Simulation summary

* Ba3Ca3As2P4 (space group P-62m), Sb substituting for As, 1 in 6: HSE06 hybrid DFT substitution energy 0.29 eV
* Ti2Bi(100) slab (space group I4/mmm), d_slab = 4.1 Å: r2SCAN meta-GGA (remark: doubtful: the cells may differ in a second way, such as a distortion that only some of them made, so their differences needn't come from the stated change) work function 3.85 eV
* Ca2Pd3Au (space group R-3m), Au_Pd×, 24-atom cell, μi = μi(pure element): HSE06 hybrid DFT (remark: doubtful: it includes the strain energy of another functional's geometry) defect formation energy 0.15 eV
* B5P2AsSb2(010) slab (space group Imm2), d_slab = 5.1 Å: r2SCAN+SOC (remark: doubtful) work function 5.39 eV
* Pd2Ag7 (space group P-62m), neutral Ag vacancy (13-fold site), 27-atom cell: r2SCAN meta-GGA (remark: doubtful) density of states within about 0.4 eV of the Fermi level 0.272 states/eV per atom
* La2AsSb (space group P63/mmc): GGA-PBEsol energy of formation -1.31 eV per atom
* NaTlO2(101) slab (space group I41/amd), d_slab = 8.5 Å: WC electron affinity 3.49 eV
* cadmium diphosphide (space group Pna21), Al_Cd, 1 in every 8 substituted: BLYP (remark: doubtful: it includes the strain energy of another functional's geometry) substitution energy 0.17 eV
* UPd2Al3 (space group P6/mmm), neutral Pd-on-U antisite, 36-atom cell, from the pure elements: HSE06 hybrid DFT (remark: not the ground state; doubtful: it includes the strain energy of another functional's geometry) defect formation energy 1.98 eV
* Rb2CdSbH(010) slab (space group P21/m), d_slab = 9.4 Å: HSE06 hybrid DFT ionization potential 3.16 eV
* NbRh2Cu (space group P4/mmm), B_i×, 32-atom cell, μi = μi(pure element): r2SCAN meta-GGA defect formation energy 1.12 eV
* Hf3TiV2Ta4C10 (space group Pm): r2SCAN meta-GGA mean distance from Ti to its 6 nearest neighbours 2.211 Å, mean distance from Hf to its 6 nearest neighbours 2.274 Å
* SrNiGa3(100) slab (space group I4mm), d_slab = 10.7 Å: DFT-LDA (remark: doubtful: it includes the strain energy of another functional's geometry) surface energy 1.15 J/m²
* strontium aluminum niobate (space group Fm-3m), Hg_Al, 1 in every 4 substituted: r2SCAN meta-GGA (remark: doubtful) net spin moment of the cell 1 μB, largest spin moment on one atom 0.271 μB
* Al2O3 (space group C2/c), (010) surface, 8.6 Å film: TASK ionization potential 7.30 eV
* TiPd2Zn3 (space group P4mm): MACE-MPA-0 (machine-learned potential) elastic constant C11 107.6 GPa, elastic constant C12 116.0 GPa, elastic constant C13 93.68 GPa, elastic constant C33 146.7 GPa, elastic constant C44 59.34 GPa
* Hf2Nb2WC5 (space group R3m), O_C (next to 3 Hf and 3 W), 1 in every 20 substituted: r2SCAN meta-GGA lattice constant a 3.203 Å, lattice constant c 39.02 Å, mean distance from the doped site to its 6 nearest neighbours 2.379 Å, change in volume per atom 0.455 %
* Sr2CaI6, v_I× (next to 3 Sr) in a sheet, 45 atoms/cell: DFT-LDA (remark: doubtful) work function 3.33 eV
* Zr2FeAl3 (space group R-3m), Sc_Zr, 1 in every 8 substituted: HSE06 hybrid DFT (remark: doubtful: the run may have ended in a false, metastable or unconverged electronic or spin state) density of states within about 0.4 eV of the Fermi level 0.434 states/eV per atom, spin polarisation near the Fermi level 23.17 %, net spin moment of the cell 7.964 μB, largest spin moment on one atom 3.006 μB
* ScInTe3 (space group Cmc21), 2D sheet, 2 layers thick: HLE17 ionization potential 6.54 eV
* Cu2ZnSiSe2Te2 (space group C2): GGA-PBEsol bulk modulus 66 GPa
* TaPtS2Se2 (space group P3m1): HSE06 hybrid DFT density of states within about 0.4 eV of the Fermi level 0.237 states/eV per atom
* altaite (lead(II) telluride): r2SCAN meta-GGA lattice constant a 6.536 Å, density 7.965 g/cm³, mean distance to the nearest neighbour 3.268 Å, shortest distance between two atoms 3.268 Å [experiment: a = 6.462 Å (cubic, 299 K), density 8.16 g/cm³ (given as specific gravity)]
* HfSnSi2O8 (space group Cmmm), Hf_Sn×, 48 atoms/cell: DD-r2SCANH calculated widest gap near the Fermi level 5.589 eV, calculated gap between filled and empty levels 5.589 eV